First-principles data

1. tetragonal Sc2Pt9Zn in P4/mmm, neutral Sc vacancy, 24-atom cell, from the pure elements: MACE-MPA-0 (machine-learned potential) energy of formation 5.22 eV
2. tetragonal V2CoAl in I4/mmm, neutral vanadium vacancy (next to 4 Al, 2 Co and 8 V), 32-atom cell, from the pure elements: LDA (remark: doubtful: it includes the strain energy of another functional's geometry) energy of formation 2.78 eV
3. rhombohedral La2Rh3Al in R-3m, neutral Al on the Rh site, 24-atom cell, from the pure elements: PBEsol energy of formation 1.11 eV
4. monoclinic CaGe3S4 in Pm, neutral S vacancy (site 4 of 4), 32-atom cell, from the pure elements: HSE06 (remark: doubtful: it includes the strain energy of another functional's geometry) energy of formation 1.60 eV